free pair of neutral scandium and zirconium atoms, pair potential normalized to the Coulomb repulsion of the bare nuclei, lowest electronic state obtained by scalar-relativistic r2SCAN (remark: not checked against measurements; r2SCAN's free Zr atom has a configuration that isn't the lowest in CCSD(T)) -> screening function (1.5 Å apart) 0.00146, screening function (1.6 Å apart) 0.000848, screening function (1.8 Å apart) 0.000139, screening function (2 Å apart) -0.000163, screening function (2.2 Å apart) -0.000277
P1 Ta1 (I41md), freestanding 0.5 nm thick membrane with (100) surface orientation, made, 3 ML thick by DFT-r2SCAN (remark: not checked against measurements; magnetic here, unlike the bulk, perhaps spuriously) -> excess energy over the bulk crystal (0 K) 1.152 eV/atom, excess energy per nominal surface area (0 K) 2.92 J/m²
Langmuir–Hinshelwood step SiF* + H* → HF* + Si* on Si-terminated NiSi2(111) by optB88-vdW//rev-vdW-DF2 (remark: not checked against measurements) -> reaction energy (each species adsorbed separately) 1.05 eV
Co (P63/mmc), cleavage fracture on a (0001) plane decorated with Zr_Co substitutional defects, Zr areal density 4.78 nm⁻², i.e. 1 per 4 in-plane primitive cells, uncharged cell, interlayer spacing 1.98 Å at the cut by DFT-PBEsol -> largest atomic magnetic moment (at a rigid opening of 0.25 Å) 1.68 μB, largest atomic magnetic moment (at a rigid opening of 0.45 Å) 1.74 μB, largest atomic magnetic moment (at a rigid opening of 0.58 Å) 1.76 μB, largest atomic magnetic moment (at a rigid opening of 0.65 Å) 1.77 μB, largest atomic magnetic moment (at a rigid opening of 0.9 Å) 1.80 μB, largest atomic magnetic moment (at a rigid opening of 1.4 Å) 1.81 μB